Simulation summary

At the PET-OMat-S (machine-learned potential) level, InGa4PAs4 in R3m shows a bulk modulus B of 58 GPa.

At the HISS level, Cd2BiSbO6 in R-3, No. 148 shows a minimum optical phonon frequency ω_min at the Γ point (imaginary modes negative) of 66.33 cm-1.

According to DFT (LDA), Cr3Al in Fm-3m, No. 225 (remark: doubtful) has a DOS near E_F (about ±0.2 eV) of 0.627 states/eV per atom, a mean Fermi speed of 1.754 10⁵ m/s, a spin polarization near the Fermi level of -16.22 % and a largest atomic spin magnetic moment of 1.833 μ_B.

In the lab, unstrained SrO (NaCl structure, Fm-3m) shows a smallest direct gap of 5.79 eV (2 K, at X). According to hybrid DFT (HSE06), rock-salt SrO (-2.4% uniaxial strain along [111], other dimensions held) has a theoretical direct gap E_g,dir of 4.844 eV.

According to PET-OMat-S (machine-learned potential), Hf2Ge in I4/mcm, No. 140 (-3% biaxial strain in the (001) plane, other dimensions held) has a ΔE vs. the undeformed cell of 36.83 meV atom⁻¹ and an average in-plane stress (tensile positive) of -10.55 GPa.

According to r2SCAN+rVV10, Rh3Cu in P4/mmm, No. 123 (remark: doubtful) has a mean Fermi speed of 4.037 10⁵ m/s.

According to DFT (r2SCAN), CuZn3 in I4/mmm, No. 139 has a phonon-induced electrical resistivity parallel to the basal plane at room temperature of 3.926 μΩ-cm, a 300 K lattice-scattering resistivity along c of 4.195 μΩ-cm, a λ_ep of 0.280 and a mean free path l_e of conduction electrons at room temperature of 23.35 nm.

At the rVV10 level, ordered Si0.5Ge0.5S2 in P21, No. 4 shows a bulk modulus B of 19 GPa.

According to DFT (LDA), Ca3InN in Pm-3m, No. 221 has a Poisson's ratio (Voigt–Reuss–Hill average) of 0.219, an isotropic aggregate V_P of 5.436 km s⁻¹, a transverse elastic wave velocity in the polycrystal of 3.260 km s⁻¹ and an elastic-constant Debye temperature T_D of 380.4 K.

At the TM level, MnAu2 in I4/mmm, No. 139 shows a ΔE_f of -0.1 eV atom⁻¹.

According to DFT (PBEsol), K5H4Br in Immm, No. 71 has a ΔE_f of -0.5 eV atom⁻¹.

At the DFT (PBEsol) level, GaIn3As2PSb in Cm, No. 8 shows a ΔE_f of -0.2 eV atom⁻¹.

At the HISS level, Ag2CdHfS2Te2 in Fmm2, No. 42 shows a theoretical direct gap E_g,dir of 1.981 eV and a hole conductivity effective mass (directional harmonic mean) of 0.563 m0.

According to MS-PBEl, Ta2Pd in I4/mcm, No. 140 has a ΔE_f of -0.1 eV atom⁻¹.

According to HSEsol, ordered Mg0.6Zn0.1Cd0.3 in Cm, No. 8 has a theoretical energy band gap of 0.0 eV.

At the DFT (PBEsol) level, Ga4AlAs2Sb3 in Imm2, No. 44 shows a Voigt–Reuss–Hill shear modulus of 34.25 GPa, a polycrystalline Young's modulus (Hill) of 85.78 GPa, a Poisson's ratio (Voigt–Reuss–Hill average) of 0.252, an empirical Vickers hardness estimate of 5.172 GPa, an isotropic aggregate V_P of 4.452 km s⁻¹ and a transverse elastic wave velocity in the polycrystal of 2.563 km s⁻¹.